| Formula | Space group | System | Theory | Result |
|---|---|---|---|---|
| (0001) trigonal InGeS3 surface | P-31m | - | DFT (r2SCAN) | ionization potential (IP) 6.53 eV |
| RbZnBr3 | Cmc21 | - | r2SCAN+rVV10 | incompressibility 13 GPa |
| Ga4TiO8 | C2/m | - | DFT (r2SCAN) | lattice thermal conductivity along the a axis at 300 K from the Boltzmann transport equation with r2SCAN 5.44 W/(m K); κ_lat,b (300 K, BTE, r2SCAN) 16.97 W/(m K); lattice thermal conductivity along the c axis at 300 K (BTE, r2SCAN) 7.49 W/(m K); mean free path above which phonons carry half of the heat at 300 K (Boltzmann transport, r²SCAN) 34.1 nm; κL (avg., isotopically pure, 300 K, r2SCAN-BTE) 10.19 W/(m K); proportion of heat-carrying phonon scattering due to four-phonon interactions in an r2SCAN BTE calculation at 300 K 11.1 % |
| tetragonal AgIn5Se8 | P-42m | temperature: 300, mass of: Ag, mass: 54.0 | Boltzmann equation in r2SCAN+rVV10, with Ag's mass set to 54 | directionally averaged κL at 300 K from the r2SCAN phonon BTE with one element's mass altered 2.20 W/(m K); maximum directional κL at 300 K from the r2SCAN phonon Boltzmann transport equation with one element's mass modified 2.73 W/(m K); lowest directional κL at 300 K (r2SCAN, phonon BTE, mass of one element altered) 1.12 W/(m K); κ_lat anisotropy ratio (max/min) at 300 K from the r2SCAN phonon BTE with mass substitution on a single element 2.44; direction-averaged κL at 300 K without isotope scattering (r2SCAN phonon BTE, modified atomic mass for one element) 2.22 W/(m K); mean relative phonon linewidth at 300 K (BTE, r2SCAN, one element's mass changed) 1.89 % |
| orthorhombic KSr2BiO5 | Immm | - | DFT (r2SCAN) | net magnetization 0.00 μB per atom |
| 9R-barium metasilicate | - | - | DFT (r2SCAN) | max. principal κL (300 K, BTE, r2SCAN) 5.80 W/(m K) |
| orthorhombic ScGa | Cmcm | - | DFT (r2SCAN) | ratio of the two largest principal plasma energies (smaller/larger) 0.91; solar absorption efficiency of a flat surface 48 %; visible light transmission (VLT) at 10 nm film thickness 36 %; plasmonic quality factor −ε1/ε2 at 633 nm 0.15; R at 633 nm 51 %; reflectance contrast between polarisations at 633 nm 22 points |
| rhombohedral zinc hexafluorostannate | R-3 | - | DFT (r2SCAN) | lattice thermal conductivity along the a axis at 300 K from the Boltzmann transport equation with r2SCAN 4.46 W/(m K); κ_lat,b (300 K, BTE, r2SCAN) 4.46 W/(m K); lattice thermal conductivity along the c axis at 300 K (BTE, r2SCAN) 6.62 W/(m K); mean free path above which phonons carry half of the heat at 300 K (Boltzmann transport, r²SCAN) 15.1 nm; κL (avg., isotopically pure, 300 K, r2SCAN-BTE) 5.21 W/(m K); proportion of heat-carrying phonon scattering due to four-phonon interactions in an r2SCAN BTE calculation at 300 K 12.2 % |
| tetragonal RaMn2As2 | I4/mmm | - | DFT (r2SCAN) | average volume per atom 24.4 A^3/atom |
| (10-11) hexagonal DyAuIn surface | P-62m | - | DFT (r2SCAN) | surface energy per unit area 1.20 J m⁻² |
| Hf2ZrN4 | Cmcm | - | strained cells' levels (r2SCAN, without spin-orbit coupling) | conduction-band deformation potential 5.3 eV |
| (221) tetragonal Nb2FeB2 surface | P4/mbm | - | DFT (r2SCAN) | surface energy per unit area 3.37 J m⁻² |